L10 PdZn (P4/mmm), (100) surface orientation, in-plane transport direction orthogonal to [010], no grain boundaries, purely diffuse surface scattering by r2SCAN + a Boltzmann size-effect model (remark: not checked against measurements; its bulk resistivity comes from a calculation that missed its lab check) => thin-film resistivity at 295 K and 5 nm thickness 11.2 uOhm cm, thin-film resistivity at 295 K and 10 nm thickness 7.18 uOhm cm, thin-film resistivity at 295 K and 20 nm thickness 4.96 uOhm cm
Si dangling bond (backed by three N) near the interface of SiO2 on Si3N4 (model 2), 5.4 Å deep in a-Si₃N₄, measured from interface 1 by DFT-HSE06 (remark: one site in one model) => net magnetic moment (spin only) in charge state +1 0.00 Bohr magnetons, distance from the Si atom to its nearest bonded neighbor, N, in the +1 charge state 1.625 Å, IAO-based partial atomic charge on Si at total charge +1 1.52 e
gas-phase dissociative electron attachment e⁻ + Hf(NMe2)3(OiPr) → Hf(NMe2)2(OiPr)⁻ + NMe2 by ωB97M-V//ωB97X-D3(BJ) (remark: not checked against measurements) => thermodynamic threshold energy at 0 K 3.91 eV
bare Ru(0001), bis(acetylacetonato)dicarbonylruthenium adsorbed on a full inhibitor layer of (dimethylamino)trimethylsilane (bound by SiMe3(NMe2) → SiC5H14N* + ½ H2; 1.9 per nm²), 1.57 nm² cell by r2SCAN+rVV10 (remark: not checked against measurements; the inhibitors move aside, over an unknown barrier) => non-dissociative adsorption energy (negative if bound) -1.51 eV
gaseous ClF3, name: chlorine trifluoride by binary-encounter-Bethe (BEB) theory on Hartree-Fock orbitals with an ωB97M-V threshold (remark: not checked against measurements) => rate coefficient for ionization by electron impact (Maxwell–Boltzmann distribution, k_BT_e = 2 eV) 1.8e-17 m³/s, rate coefficient for ionization by electron impact (Maxwell–Boltzmann distribution, k_BT_e = 3 eV) 2.5e-16 m³/s, rate coefficient for ionization by electron impact (Maxwell–Boltzmann distribution, k_BT_e = 5 eV) 2.7e-15 m³/s, rate coefficient for ionization by electron impact (Maxwell–Boltzmann distribution, k_BT_e = 10 eV) 2.2e-14 m³/s
vanadium–vacancy pair, with V substituting for W and the vacancy on the S sublattice, in free-standing single-layer 2H-WS₂ by rev-vdW-DF2 (remark: a lower bound, as the guest's own compounds aren't counted; not checked against measurements) => formation energy of the neutral defect under W-rich conditions, with μ_V referenced to bcc V 1.72 eV, formation energy of the neutral defect under S-rich conditions, with μ_V referenced to bcc V 0.47 eV
HfCl4 adsorbed on a free monolayer of MoS2, with one top S in 16 missing, coverage 0.72 per nm², intact by ωB97M-V//r2SCAN+rVV10 (remark: not checked against measurements) => energy of adsorption, negative when adsorption is favorable -0.65 eV
H₃PO₄-assisted hydrolysis of the Si–Si bond in the silicon cluster model SiH₂(SiH₃)-SiH₃ in aqueous solution, 3 more waters included explicitly, 1 mol dm⁻³ etchant, proceeds directly with no adduct by PBE0-D3(BJ)/SMD//B3LYP-D4 (remark: this method missed its lab check) => Gibbs free energy of association of the separated reactants into the reactant complex at 25 °C 24.9 kJ/mol, Gibbs energy at 25 °C of the activated complex (forming Si···O, breaking Si···Si, transfer of 3 H) minus that of the isolated reactants 140.2 kJ/mol, ΔG_PC relative to isolated reactants (T = 25 °C) -14.8 kJ/mol
the reaction Mo(CH2CHCH2)Cp(CO)* → Mo(CH2CHCH2)(CO)* + (Cp)* on Mo(111) by rev-vdW-DF2 (remark: this method missed its lab check; DFT didn't follow the whole path) => activation barrier relative to the adsorbed reactant 0.48 eV
cyclic CCCHCHCHCH adsorbed on Si-terminated Mo₃Si(110) by optB88-vdW//rev-vdW-DF2 (remark: the same calculation in rev-vdW-DF2 missed its lab check) => formation energy w.r.t. CH₄(g) + H₂(g) 6.50 eV
CdPd₃O₄ (Pm3̄n), relaxed using the r2SCAN functional by LAK + Boltzmann transport with a constant mean free path (remark: not checked against measurements; it has a gap, or nearly one, in some functional, so may be no metal) => Δρ_⊥/ρ_0 (orbital, averaged over three axes, Bλ = 100 T·nm) 4.5 %, Δρ_⊥/ρ_0 (orbital, averaged over three axes, Bλ = 1000 T·nm) 140 %, orbital LMR at B × MFP = 100 T nm (mean of three axes) 1.3 %, orbital LMR at B × MFP = 1000 T nm (mean of three axes) 16 %
gaseous tetraethoxysilane (Si(OEt)4), Si atom (bonded to 4 O), isolated molecule by r2SCAN ΔSCF on r2SCAN+rVV10 geometries => binding energy E_b of the silicon 2p3/2 level with respect to the vacuum level on a scale anchored to one measured peak 107.50 eV, Si 2p3/2 binding energy shift relative to Si bonded to 4 H in gas-phase SiH₄ 0.40 eV, initial-state term of ΔE_B(Si 2p3/2) relative to Si attached to 4 H in SiH₄ gas 0.64 eV, electronic relaxation part of the silicon 2p3/2 XPS shift, referenced to Si attached to 4 H in SiH₄ vapour -0.24 eV
amorphous SiO₂ with 4.1 OH/nm², reaction O-H* + Ru(tmm)(CO)3 → O-Ru(CO)3(tmm·H)* (Ru(tmm)(CO)3 = tricarbonyl(trimethylenemethane)ruthenium) at a full inhibitor layer of butylphosphonic acid (bound by BuPO3H2 + OH* → PC4H10O3* + H2O; 3.4 per nm²), in-plane cell area 1.45 nm², pressure of the gas 10 Pa by transition-state theory on optB88-vdW//r2SCAN+rVV10 (remark: not checked against measurements; a structure isn't fully relaxed; from a constrained structure, not a true saddle; one patch of a glass that a learned potential made; the final products' energy is unknown; the slab has a lower form; with estimated vibrations) => log10 of the site-normalized net reaction rate in s⁻¹ at 150 °C, with competing channels neglected -33.4, log10 of the site-normalized net reaction rate in s⁻¹ at 250 °C, with competing channels neglected -27.3, log10 of the site-normalized net reaction rate in s⁻¹ at 350 °C, with competing channels neglected -23.2
Gd-doped monoclinic Hf₀.₅Zr₀.₅O₂ (P21/c) with Gd on 6.25% of cation sites and charge-compensating vacancies on 1.56% of O sites, in-plane lattice fixed to the polar phase's (001) plane at +3% biaxial strain, most stable orientation of this phase, one Hf₁₅Zr₁₅Gd₂O₆₃ special quasirandom structure by DFT-r2SCAN (remark: not checked against measurements) => short lattice constant of the pseudocubic cell 5.142 Å, intermediate axis length of the pseudocubic unit cell 5.222 Å, pseudocubic long-axis length 5.443 Å
the reaction SiBrN(CH3)2* → SiN(CH3)2* + Br* on Si-terminated TiSi(210) (axes b < c < a) by r2SCAN+rVV10//rev-vdW-DF2 (remark: not checked against measurements) => ΔE_r (each adsorbed species calculated separately) -0.03 eV
second transition state in the aqueous cleavage of the Si-N bond of Si(OPO(OH)2)(OH)2-NHSiH3 (a cluster model of nitride in phosphoric acid) by water (helped by H3PO4), 3 further explicit waters, etchant at 1 mol/L, associative path; at this point: H transfer by ωB97M-V/SMD//B3LYP-D4 => Wiberg bond index of the Si–N bond to the leaving group 0.44, intrinsic atomic orbital partial charge on the central silicon atom 1.87 e, intrinsic atomic orbital (IAO) charge of the departing nitrogen -0.93 e